Computed values

Task: estimate the DFT (LDA) result for monoclinic Sb2AsTeSe (C2/m, no. 12) (remark: doubtful: it includes the strain energy of another functional's geometry).
Answer: energy of mixing from Sb2AsTe2 and Sb2AsSe2 in the C2/m structure 12.80 meV/atom